Calculated properties

Compound, Symmetry, Functional, Result
Zn2SiO4, I-42m, r2SCAN + spin-orbit coupling, spin-splitting energy ΔE (VB) 0.00 meV; conduction-band spin splitting 0.00 meV
Rb4BaU3O12, Im-3m, r2SCAN + spin-orbit coupling, spin-splitting energy ΔE (VB) 0.00 meV; linear spin-splitting coefficient for holes 0.00 eV Å; conduction-band spin splitting 0.00 meV; coefficient α of the linear-in-k spin splitting in the conduction band 0.00 eV Å
RbRuAsO6, P312, r2SCAN + spin-orbit coupling, spin-splitting energy ΔE (VB) 11 meV; conduction-band spin splitting 150 meV
Fr2AgCl5, I4mm, r2SCAN + spin-orbit coupling, spin-splitting energy ΔE (VB) 7 meV; linear spin-splitting coefficient for holes 0.10 eV Å; conduction-band spin splitting 0.00 meV